Calculated properties

When PbSnBaTe3 (space group C2/m) is calculated with HSE, the calculated energy band gap is 1.4 eV.

When the (10-10) face of AlAuCa (space group P-62m) (12.3 Å thick film) is calculated with GGA-PBEsol, the calculated energy band gap is 0.0 eV.

When the (001) face of AgCa2N (space group Cmcm) (14.6 Å thick film) is calculated with HSE, the calculated energy band gap is 0.0 eV.

When the (10-10) surface of Y3Rh2NiIn3 (space group P-62m) (6.4 Å film) is calculated with DFT-LDA, the calculated energy band gap is 0.0 eV.

We ran rVV10 on a 2D sheet of ordered WSe1.5Te0.5 (space group P2/m) (thickness 1 layer) and found that its calculated energy band gap is 1.4 eV.

We ran HSEsol on the (010) face of TaSiC2 (space group Cm) (8.1 Å thick film) and found that its calculated energy band gap is 0.0 eV.

We ran GGA-PBEsol on the (110) face of PdPt4Fe (space group P4/mmm) (3.9 Å thick film) and found that its calculated energy band gap is 0.0 eV.

We ran GGA-PBEsol on the (110) face of Al2SiSe (space group I-42d) (4.0 Å thick film) and found that its calculated energy band gap is 1.3 eV.